Calculated properties

r2SCAN + spin-orbit coupling predicts that Hg1 Mg1 P4 Si2 (space group #82) has a σ/τ at zero doping and T = 900 K of 0.00020 ×10¹⁸ per Ω m s.